Compound; Symmetry; Theory; Computed E_g^dir [eV]; Computed E_g (with SOC) [eV]; Density [g/cm3]; Energy relative to competing phases [meV atom⁻¹]
La2Th3O9; I-4m2, No. 119; DFT-HSE06; 4.43; 4.33; 8.33; 45